formula  space group  case  functional  remark  ΔE_sub [eV]
magnesium copper tin sulfide (MgCuSnS₄)  #74  Bi-on-Mg substitution, substituted fraction x = 1/4  r2SCAN+SOC  doubtful: it includes the strain energy of another functional's geometry  1.94
ordered Zr₀.₅Ti₀.₅Se₁.₅Te₀.₅  #6  Sb-on-Te substitution (next to 2 Ti and 1 Zr), substituted fraction x = 1/4  DFT (r2SCAN)  doubtful: it includes the strain energy of another functional's geometry  1.31
wolframite-type indium niobate  -  Bi-on-Nb substitution, substituted fraction x = 1/4  r2SCAN+D3(BJ)-ATM  -  7.22
Ba₅InAl₅ intermetallic  #187  Sn-on-Al substitution (4-fold site), substituted fraction x = 1/15  DFT (PBEsol)  -  -0.64
Ga₇As₂Sb₅  #8  Ge-on-Sb substitution (site 5 of 5), substituted fraction x = 1/15  hybrid DFT (HSE06)  doubtful: it includes the strain energy of another functional's geometry  0.81
Ca₂HgSn intermetallic  #225  Ag-on-Hg substitution, substituted fraction x = 1/8  SG4  -  0.47
tetragonal Fe2B  I4/mcm  C substituting for B, 1 in 8  MACE-MPA-0 (machine-learned potential)  -  1.83
Hg₂CdS₂Se  #36  Te-on-S substitution, substituted fraction x = 1/12  DFT (r2SCAN)  -  0.37
L12 AgPt₃  -  Zr-on-Ag substitution, substituted fraction x = 1/8  PET-OMAD-S (machine-learned potential)  -  -4.77
Ta6CoSn2  P31m  Pb substituting for Sn, 1 in 6  r2SCAN+SOC  doubtful: it includes the strain energy of another functional's geometry  1.08
bismuth nickel fluoride (BiNiF₆)  #148  Mn-on-Ni substitution, substituted fraction x = 1/4  hybrid DFT (HSE06)  doubtful: it includes the strain energy of another functional's geometry  -3.35
MgTiPt6  P4/mmm  Nb substituting for Ti, 1 in 4  hybrid DFT (HSE06)  -  0.57
lanthanum yttrium scandium phosphide (LaY₂ScP₄)  #10  Sn-on-P substitution (next to 1 La, 2 Sc and 3 Y), substituted fraction x = 1/16  hybrid DFT (HSE06)  -  3.00
ordered CdS₀.₅Se₀.₅  #2  P-on-S substitution (site 1 of 2), substituted fraction x = 1/9  PBEsol+D3  doubtful: it includes the strain energy of another functional's geometry  2.17
strontium nickel tungstate  #87  Zn-on-Ni substitution, substituted fraction x = 1/4  DFT (r2SCAN)  -  -0.71
beta-GaSe  P63/mmc  Co substituting for Se, 1 in 16  optPBE-vdW  doubtful: it includes the strain energy of another functional's geometry  3.81
orthorhombic barium orthosilicate  #62  Y-on-Ba substitution (7-fold site), substituted fraction x = 1/8  DFT (r2SCAN)  -  1.69
rhombohedral BiAlO3  R3c  Ta substituting for Al, 1 in 8  hybrid DFT (HSE06)  doubtful: it includes the strain energy of another functional's geometry  2.64
chalcopyrite copper indium sulfide  -  Rh-on-Cu substitution, substituted fraction x = 1/8  DFT (r2SCAN)  doubtful: the run may have ended in a false, metastable or unconverged electronic or spin state  1.69
delta-Ni₂Al₃  -  Hg-on-Al substitution (11-fold site), substituted fraction x = 1/18  PET-MAD-S 1.6 (machine-learned potential)  -  1.70
ordered Sc₀.₅Al₀.₅N  #160  S-on-N substitution (next to 4 Sc), substituted fraction x = 1/16  hybrid DFT (HSE06)  -  1.56
ordered Mg₀.₄Zn₀.₆Se₀.₄Te₀.₆  #8  Al-on-Zn substitution (site 1 of 3), substituted fraction x = 1/9  DFT (PBEsol)  -  1.09
Pt₂AgGa intermetallic  #123  Al-on-Ga substitution, substituted fraction x = 1/8  PET-MAD-S 1.6 (machine-learned potential)  -  -1.03
VRuGa intermetallic  #107  W-on-vanadium substitution, substituted fraction x = 1/9  MACE-MPA-0 (machine-learned potential)  -  0.91